First-principles data

TiNi$_{6}$Cu (P4/mmm)
functional: r2SCAN
ρλ figure of merit along the worst transport axis: 12.1 ×10⁻¹⁶ Ω m²
spin polarization of the current: -1 %

La6Ga2Si (Immm)
functional: r2SCAN
ρλ figure of merit along the worst transport axis: 51.7 ×10⁻¹⁶ Ω m²

EuCrO$_{3}$ (Pnma)
functional: r²SCAN+U
ρλ figure of merit along the worst transport axis: 186 ×10⁻¹⁶ Ω m²
spin polarization of the current: 90 %

Sr$_{2}$IrPd$_{3}$Sb$_{4}$ (P$\bar{4}$m2)
functional: r2SCAN
ρλ figure of merit along the worst transport axis: 100 ×10⁻¹⁶ Ω m²

BaMg$_{2}$Ag$_{2}$ (I4/mmm)
functional: r2SCAN
ρλ figure of merit along the worst transport axis: 25.8 ×10⁻¹⁶ Ω m²

CoZnAs (P4/nmm)
functional: r2SCAN
ρλ figure of merit along the worst transport axis: 83.3 ×10⁻¹⁶ Ω m²

Sr$_{2}$Pt$_{4}$Al$_{3}$ (Cmce)
functional: r2SCAN
ρλ figure of merit along the worst transport axis: 24.6 ×10⁻¹⁶ Ω m²

La$_{7}$Co$_{2}$Zn$_{2}$ (Cmmm)
functional: r2SCAN
ρλ figure of merit along the worst transport axis: 20.8 ×10⁻¹⁶ Ω m²

Nb2PtAu (I4/mmm)
functional: r2SCAN
ρλ figure of merit along the worst transport axis: 11.4 ×10⁻¹⁶ Ω m²

MgNiCu$_{2}$ (P4/mmm)
functional: r2SCAN
ρλ figure of merit along the worst transport axis: 20.9 ×10⁻¹⁶ Ω m²

Sr$_{5}$LaIn$_{6}$ (Cmmm)
functional: r2SCAN
ρλ figure of merit along the worst transport axis: 22.7 ×10⁻¹⁶ Ω m²

PdAg$_{2}$Zn$_{3}$ (P4/mmm)
functional: r2SCAN
ρλ figure of merit along the worst transport axis: 9.94 ×10⁻¹⁶ Ω m²

Ba$_{2}$SrCaPt (P4/mmm)
functional: r2SCAN
ρλ figure of merit along the worst transport axis: 32.7 ×10⁻¹⁶ Ω m²

TiPd$_{6}$Pt (P4/mmm)
functional: r2SCAN
ρλ figure of merit along the worst transport axis: 11.4 ×10⁻¹⁶ Ω m²

Ti$_{4}$In$_{2}$BN (P$\bar{3}$m1)
functional: r2SCAN
ρλ figure of merit along the worst transport axis: 45.7 ×10⁻¹⁶ Ω m²

Mg$_{2}$AgSn$_{2}$ (Cmmm)
functional: r2SCAN
ρλ figure of merit along the worst transport axis: 12.2 ×10⁻¹⁶ Ω m²

Pd$_{2}$AgZn$_{2}$ (P4/mbm)
functional: r2SCAN
ρλ figure of merit along the worst transport axis: 12.7 ×10⁻¹⁶ Ω m²

Pd$_{2}$Pt$_{3}$Sb$_{2}$ (C2/m)
functional: r2SCAN
ρλ figure of merit along the worst transport axis: 22.9 ×10⁻¹⁶ Ω m²

MnRh$_{4}$Ga$_{3}$ (Pmmm)
functional: r2SCAN
ρλ figure of merit along the worst transport axis: 27.7 ×10⁻¹⁶ Ω m²
spin polarization of the current: 21 %

Y$_{6}$SbAs$_{3}$Se$_{2}$ (C2/m)
functional: r²SCAN+rVV10
ρλ figure of merit along the worst transport axis: 25.3 ×10⁻¹⁶ Ω m²

WCo$_{2}$Pt (I$\bar{4}$m2)
functional: r2SCAN
ρλ figure of merit along the worst transport axis: 22.2 ×10⁻¹⁶ Ω m²
spin polarization of the current: 0.0 %

ZrTaGa$_{2}$ (Pnma)
functional: r2SCAN
ρλ figure of merit along the worst transport axis: 29.6 ×10⁻¹⁶ Ω m²

TaMn$_{2}$Pd$_{9}$ (P4/mmm)
functional: r2SCAN
ρλ figure of merit along the worst transport axis: 33.2 ×10⁻¹⁶ Ω m²

Zr$_{2}$Cr$_{2}$Si$_{2}$C (C2/m)
functional: r2SCAN
ρλ figure of merit along the worst transport axis: 35.5 ×10⁻¹⁶ Ω m²

Sr7Au3 (P63mc)
functional: r2SCAN
ρλ figure of merit along the worst transport axis: 42.2 ×10⁻¹⁶ Ω m²

La$_{2}$PtSe (R$\bar{3}$m)
functional: r²SCAN+rVV10
ρλ figure of merit along the worst transport axis: 70.8 ×10⁻¹⁶ Ω m²

ordered MgTa$_{0.5}$Nb$_{1.5}$N$_{3}$ (C2/m)
functional: r2SCAN
ρλ figure of merit along the worst transport axis: 94.7 ×10⁻¹⁶ Ω m²

RhAuSn$_{4}$ (Pbam)
functional: r2SCAN
ρλ figure of merit along the worst transport axis: 23.4 ×10⁻¹⁶ Ω m²

La$_{5}$B$_{2}$N$_{6}$ (C2/m)
functional: r2SCAN
ρλ figure of merit along the worst transport axis: 179 ×10⁻¹⁶ Ω m²

Ta$_{2}$WFe (P4/mmm)
functional: r2SCAN
ρλ figure of merit along the worst transport axis: 10.4 ×10⁻¹⁶ Ω m²
spin polarization of the current: -18 %

ScPt$_{3}$Ga$_{2}$ (P6$_{3}$/mmc)
functional: r2SCAN
ρλ figure of merit along the worst transport axis: 28.2 ×10⁻¹⁶ Ω m²

LaMnRuSi$_{2}$ (I$\bar{4}$m2)
functional: r2SCAN
ρλ figure of merit along the worst transport axis: 26.2 ×10⁻¹⁶ Ω m²
spin polarization of the current: 44 %